DFT results

Task: estimate the rSCAN result for a sheet of C (remark: without LO-TO splitting).
Answer: highest zone-center phonon 1608 cm⁻¹

Task: estimate the PBE result for monoclinic La4PdCoO8 (space group C2/m).
Answer: formation energy -2.47 eV per atom

Task: estimate the r2SCAN+rVV10 result for TiPt2CoSi4 (space group Pm).
Answer: density of states within about 0.2 eV of the Fermi level 0.298 states/eV per atom

Task: estimate the PBEsol result for a sheet of NiPO3 (on the lattice of TiPO3).
Answer: ionization energy 7.10 eV

Task: estimate the PBEsol result for monoclinic SrNiSi2O6 (space group C2/c) (on the lattice of CaNiSi2O6).
Answer: largest spin moment on one atom 1.641 μB

Q: What does PBE give for monoclinic CdSn2O3 (space group C2/m) (-1.2% uniaxial strain along [010])?
A: The hole mass (harmonic mean over directions) is 1.991 m_e, the energy relative to the unstrained cell is 1.121 meV/atom and the uniaxial stress, positive in tension is -1.595 GPa.

Task: estimate the PBE result for 2H-WSe2 (space group P63/mmc) (-0.75% biaxial strain in the (0001) plane).
Answer: electron effective mass 0.46 electron masses

Q: What does rVV10 give for GeSiS2Se2 (space group P1) (P1 order with 58% unlike pairs) (remark: doubtful: it includes the strain energy of another functional's geometry)?
A: The energy relative to the C2 order with 67% unlike pairs is 1.005 meV/atom.